Simulation summary

We ran harmonic transition-state theory on rev-vdW-DF2 on the reaction Rh(acac)(cod)* → Rh(cyclo[CCH2CH2CHCHCH2CH2CH])(acac)* + H* on Rh(211) precovered with 7.9 O per nm² (1.78 nm² cell, acac: acetylacetonate, cod: 1,5-cyclooctadiene) (remark: this method missed its lab check on clean surfaces' barriers; the surface itself rearranges; any barrier to entering the layer is left out; may be too fast, as any rise to the separated fragments isn't counted) and found that its log10 of the reaction probability per collision from the gas (300 °C, if the layer doesn't block it) is -0.7.

We ran harmonic transition-state theory on optB88-vdW//rev-vdW-DF2 on the reaction Si3H8* → SiH3SiH2* + SiH3* on Si-terminated TaSi2(10-12) precovered with 7.9 Br per nm² (1.53 nm² cell) (remark: the same calculation in rev-vdW-DF2 missed its lab check on clean surfaces' barriers; the layer has a lower arrangement that the search missed; the surface itself rearranges; the layer rearranges into a higher form than its reference, and a lower one may exist; may include a further rebuilding of the surface; only an estimate, as no saddle converged) and found that its log10 of the reaction probability per collision from the gas (300 °C, if the layer doesn't block it) is -25.8.

When the reaction Ru(EtCp)(dmpd)* → Ru(dmpd)* + (EtCp)* on Ru(0001) precovered with 7.5 CO per nm² (1.59 nm² cell, dmpd: 2,4-dimethylpentadienyl) is calculated with harmonic transition-state theory on rev-vdW-DF2 (remark: this method missed its lab check on clean surfaces' barriers; a lower path may have been missed; any barrier to entering the layer is left out; the saddle is mainly another motion than the bond's breaking; may be too fast, as any rise to the separated fragments isn't counted), the log10 of the reaction probability per collision from the gas (300 °C, if the layer doesn't block it) is 0.0.

When the elementary step Mo((CH3)3CN)2(N(CH3)2)2(ads) → Mo((CH3)3CN)2(CH3NCH2)(N(CH3)2)(ads) + H(ads) on NH-precovered Mo(321) (9.0 NH nm⁻²) (in-plane cell area 1.67 nm²) is calculated with harmonic transition-state theory on RPBE//rev-vdW-DF2 (remark: the layer rearranges into a higher form than its reference, and a lower one may exist; the search may have missed a lower arrangement of the layer; any barrier to entering the layer is left out; may be too fast, as any rise to the separated fragments isn't counted), the log10 of the reaction probability per collision from the gas (300 °C, if the layer doesn't block it) is -20.2.

We ran harmonic transition-state theory on rev-vdW-DF2 on the reaction Ir(cod)(Cp)* → Ir(cyclo[CCH2CH2CHCHCH2CH2CH])(Cp)* + H* on Ir(211) precovered with 5.5 H per nm² (1.82 nm² cell, cod: 1,5-cyclooctadiene) (remark: this method missed its lab check on clean surfaces' barriers; the barrier may be far too high, as the path may not begin at the reactant's lowest pose; may be too fast, as any rise to the separated fragments isn't counted) and found that its log10 of the reaction probability per collision from the gas (300 °C, if the layer doesn't block it) is 0.0.